Computed values

NbPtS2Se2 (space group Pm) | PBEsol+DMFT | maximum long-time d-shell magnetic moment in the paramagnetic phase 0.142 μB | largest unscreened (instantaneous) d-shell local moment 1.685 μB | quasiparticle mass enhancement 1/Z 1.057
MnFe2In3 (space group #123) | DFT (PBEsol) (remark: not the ground state; without LO-TO splitting) | maximum zone-center phonon frequency (no LO-TO splitting) 224 1/cm
CuGa2SiO6 (space group #187) | r2SCAN+D3(BJ) | volume 10 A^3/atom
FeIrMnGa (space group #216) | SevenNet-0 (machine-learned potential) | lowest Γ-point phonon frequency excluding acoustic modes (imaginary reported as negative) 119.9 1/cm